First-principles data

Compound & Space group & Method & Theoretical least direct gap [eV] & Theoretical band gap with spin-orbit coupling [eV] & Density [g/cm³] & Energy above competing phases [meV/atom] & expt. \\
\hline
CuLuPbSe$_3$ & Pnma & DFT-HSE06 & 2.19 & 1.59 & 7.94 & -1 & CuLuPbSe3 (orthorhombic): density = 8.09 g/cm³ (calculated from X-ray cell) \\